## aragonite calcium carbonate (Pnma), (001)-oriented surface, d_slab = 7.9 Å
r2SCAN+D3(BJ) results
valence band maximum below the vacuum level: 5.25 eV

## Hg5BeTe6 (Cm), (010)-oriented surface, d_slab = 20.2 Å
BLYP results
valence band maximum below the vacuum level: 4.64 eV

## Sn3Ge2Se10 (C2/m), sheet, 1 layer
HSE12 results
valence band maximum below the vacuum level: 6.51 eV

## Ga3N2P (Imm2), (100) surface, 8.5 Å film
r2SCAN+D3(BJ) results
valence band maximum below the vacuum level: 5.61 eV

## PtSrO3 (Cmcm), (110)-oriented surface, d_slab = 12.2 Å
DFT-r2SCAN results
valence band maximum below the vacuum level: 4.57 eV

## BaCrO4 (barium chromate) (Cmcm), (001)-oriented surface, d_slab = 15.9 Å
TASK results
valence band maximum below the vacuum level: 7.15 eV

## Cd2HgSe2Te (Cm), (010) surface, 4.4 Å film
DFT-HSE06 results
valence band maximum below the vacuum level: 5.98 eV

## InGaSSe (Pmn21), (100) surface, 11.7 Å film
DFT-PBEsol results
valence band maximum below the vacuum level: 5.77 eV